Task: estimate the HSE06 result for interstitial H near the interface of non-crystalline Al₂O₃ on β-Ga₂O₃(2̄01) (within amorphous Al₂O₃, 4.7 Å off interface 1, attached to 1 O in charge state q = +1, to 2 Al in charge state q = -1) (remark: one site in one model; one charge is only metastable; the glass itself may hold the carrier; its depth differs with its charge; this method missed its lab check).
Answer: transition level above valence band of β-Ga2O3 (+1/-1) 5.09 eV, transition level below conduction band of β-Ga2O3 (+1/-1) -0.90 eV, transition level above valence band of amorphous Al2O3 (+1/-1) 4.41 eV and transition level below conduction band of amorphous Al2O3 (+1/-1) 1.03 eV

Task: estimate the r2SCAN result for the F-decorated V_O near the interface between amorphous SiO₂ and the (2̄01) face of β-Ga₂O₃ (at a depth of 1.0 Å inside the β-Ga₂O₃, measured from interface 1) (remark: one site in one model; one charge is only metastable; the same calculation in HSE06 missed its lab check).
Answer: transition level above valence band of β-Ga2O3 (+1/0) 3.17 eV and transition level above valence band of β-Ga2O3 (0/-1) 3.58 eV